Calculated properties

| Crystal | System | Method | Remark | Mean bond distance of the stretching bonds [Å] |
|---|---|---|---|---|
| Si(100)-(2×1) surface made up of H–Si–Si–NH2 dimers with all NH2 groups on one side of the row | band of the symmetric N-H stretch of weakly hydrogen-bonded NH2 bonded to Si (one mode per cell) at the reacting site after the step N-H* + MoO2Cl2 → N-MoO2Cl* + HCl, A_cell = 1.2 nm² | DFT-PBEsol | the product may have lower forms | 1.022 |